Computed values

- In3AlSb2As2 [C2]: rSCAN (remark: doubtful: it includes the strain energy of another functional's geometry) formation energy -0.34 eV/atom
- CsCuF2 [No. 166]: SevenNet-0 (machine-learned potential) formation energy -1.58 eV/atom